{"formula": "a free-standing (100) film of 3 cation layers cut from polar orthorhombic (Pmn21) HfO2", "case": "indexed on a 3.4 × 5.1 × 3.8 Å cell, bare", "xc": "HSE06 on r²SCAN+rVV10 geometries", "remark": "not checked against measurements; it may have no barrier to the lower form; only metastable", "E_surf (mean of both faces) [J/m2]": 1.99, "excess energy over the monoclinic bulk crystal (space group P21/c) [meV per cation]": 1747.9, "magnitude of the vacuum-level step across the film [eV]": 0.00}